First-principles data

compound & space group & system & theory & remark & result \\
\hline
orthorhombic Nb$_4$VC$_2$N$_3$ & Amm2 & neutral vacant niobium site (site 2 of 4), 50-site supercell, all Δμ = 0 relative to the elemental phases & HSE & doubtful: it includes the strain energy of another functional's geometry & defect formation energy 3.44 eV \\
hexagonal Ru$_3$Co (0001) surface & P6$_3$/mmc & 4.2 Å thin film & MS0 & - & density of states within about 0.2 eV of the Fermi energy 1.048 states/eV per atom; spin polarization around the Fermi energy -16.32 %; largest local magnetic moment (spin contribution) 1.715 Bohr magnetons \\
orthorhombic CaHOF (100) surface & Pmn2$_1$ & 10.6 Å thin film & GGA-PBEsol & - & surface energy σ 0.78 J/m^2 \\
BeZnSe$_2$ & - & film with its surfaces parallel to the (010) planes, slab thickness ca. 8 Å, Miller indices {110} in the underlying cubic lattice, Te substitution at the outermost Se positions & HSE12s & - & calculated lowest direct band-gap energy E$_{dir}$ 2.029 eV \\
hexagonal HfZrB$_4$ & P6/mmm & substitutional titanium on the zirconium site, substituted fraction x = 1/4 & DFT-LDA & - & density of states within about 0.4 eV of the Fermi energy 0.101 states/eV per atom \\
hexagonal MnAu$_3$ (0001) surface & P6$_3$/mmc & 11.7 Å thin film & rev-vdW-DF2 & not the ground state; doubtful & spin polarization around the Fermi energy -39.89 % \\
monoclinic In$_2$Ga$_2$S$_5$Se & C2 & - & HSE & - & calculated lowest direct band-gap energy E$_{dir}$ 1.035 eV \\
Ba4GeTeIBr & P2/m & - & GGA-PBEsol & - & Debye temperature Θ$_D$ from the average sound velocity 157.3 K \\
triclinic PtPd$_8$As$_2$ & P$\bar{1}$ & neutral vacant arsenic site, 33-site supercell, all Δμ = 0 relative to the elemental phases & r²SCAN & - & defect formation energy 2.01 eV \\
monoclinic Fe$_2$Pt$_2$Cu$_5$Ni & Pm & - & r²SCAN & - & density of states within about 0.4 eV of the Fermi energy 0.583 states/eV per atom; spin polarization around the Fermi energy -30.75 %; largest local magnetic moment (spin contribution) 3.007 Bohr magnetons \\
Fe2Pd5 & C2/c & (001) surface, 10.5 Å film & EAM (force field) & - & surface energy σ 1.90 J/m^2 \\
rhombohedral GeSi$_5$ & R3 & neutral vacant silicon site (site 5 of 6), Si-rich environment, 48 atoms per supercell & SevenNet-l3i5 (machine-learned potential) & - & defect formation energy 2.16 eV \\
monoclinic CaWO$_4$ & P2/c & - & HSE & - & calculated widest gap in the density of states around E$_F$ 5.085 eV; calculated energy of the lowest unoccupied state relative to the highest occupied state 5.085 eV \\
Pt$_3$Se$_4$Te$_2$ & - & two-dimensional (2D) nanosheet & TM & doubtful & electron affinity (EA) 3.97 eV \\
SrZn3Ga & I4mm & - & r²SCAN & - & unit-cell parameter a 4.328 Å; length of lattice vector c 10.71 Å \\
stannite Cu$_2$HgSiTe$_4$ & - & substitutional rhenium on the mercury site, substituted fraction x = 1/5 & r2SCAN+D3(BJ) & doubtful: the moment doesn't fit the electron count, so bands are partly filled on this k-mesh & M$_{tot}$ per cell 0.500 Bohr magnetons; largest local magnetic moment (spin contribution) 0.242 Bohr magnetons \\
hexagonal Ti$_3$N & P6$_3$22 & neutral vacant titanium site, 24 atoms per supercell & r²SCAN & - & average nearest-neighbor outward relaxation at the defect site 0.013 Å; largest displacement of a host atom 0.114 Å \\
YbAu2Si2 & I4/mmm & (100) surface, 6.4 Å film & HSE03 & - & calculated bandgap 0.00 eV \\
Ti6ZnBi & Pm-3 & - & GGA-PBEsol & - & density of states within about 0.4 eV of the Fermi energy 1.374 states/eV per atom \\
tetragonal Fe$_2$PtPdNi$_2$ & P4/mmm & - & WC & doubtful: it includes the strain energy of another functional's geometry & formation energy per atom -0.05 eV/atom \\
Ru3Rh & Imm2 & (100) surface, 8.1 Å film & HSEsol & - & WF 4.49 eV \\
Pb3CdS2Te2 & Pm & - & r²SCAN & - & unit-cell parameter a 7.516 Å; cell length b 4.340 Å; length of lattice vector c 7.580 Å \\
tetragonal Cu$_2$GaAl$_3$ & P$\bar{4}$m2 & neutral vacant aluminum site (site 2 of 3), 48-site supercell, all Δμ = 0 relative to the elemental phases & MACE-MPA-0 (machine-learned potential) & - & defect formation energy 1.70 eV \\
ZrTiGe2O8 & Cmm2 & Sb substituting for Ge (site 1 of 2), 1 in 4 & r²SCAN & - & M$_{tot}$ per cell 1 Bohr magnetons; largest local magnetic moment (spin contribution) 0.488 Bohr magnetons \\
L12 Ni3Ge & Pm-3m & Pt substituting for Ge, 1 in 8 & GGA-PBEsol & - & density of states within about 0.4 eV of the Fermi energy 0.982 states/eV per atom \\
cubic CrPt$_6$Cu & Fm$\bar{3}$m & neutral chromium on the copper site, 32-site supercell, all Δμ = 0 relative to the elemental phases & r²SCAN & - & defect formation energy -0.94 eV \\
monoclinic Bi$_3$GaO$_6$ & P2$_1$/c & - & GGA-PBEsol & - & formation energy per atom -1.35 eV/atom \\
monoclinic Hf$_2$Zr$_2$Al$_2$C$_5$ & Cm & substitutional silicon on the aluminum site (4-fold site), substituted fraction x = 1/6 & TPSS & doubtful: it includes the strain energy of another functional's geometry & substitution energy 0.01 eV \\
hexagonal LiCdBO$_3$ & - & substitutional antimony on the cadmium site, substituted fraction x = 1/6 & HSE & - & substitution energy 3.15 eV \\
CaCo4P2 & P42/mnm & Zr substituting for Ca, 1 in 4 & r2SCAN+SOC & doubtful: it includes the strain energy of another functional's geometry & substitution energy -0.97 eV \\
monoclinic TcCl$_3$ & C2/m & two-dimensional (2D) nanosheet, 1L & r²SCAN & - & WF 5.62 eV \\
tetragonal Sr$_3$Nb$_2$O$_7$ & I4/mmm & neutral vacant niobium site, 24 atoms per supercell & r2SCAN+D3(BJ)-ATM & - & density of states within about 0.4 eV of the Fermi energy 0.381 states/eV per atom \\